Calculated properties

compound, system, functional, "nearest-neighbour distance dNN of Ru (neighbour: Te), charge +1 [Å]", Ru dopant offset from the lattice site at q = +1 [Å], "nearest-neighbour distance dNN of Ru (neighbour: Te), charge 0 [Å]", Ru dopant offset from the lattice site at q = 0 [Å], "nearest-neighbour distance dNN of Ru (neighbour: Te), charge -1 [Å]", Ru dopant offset from the lattice site at q = -1 [Å]
rhombohedral Bi₂Te₃, Ru_Bi center, r²SCAN+rVV10, 2.70, 0.27, 2.69, 0.29, 2.68, 0.29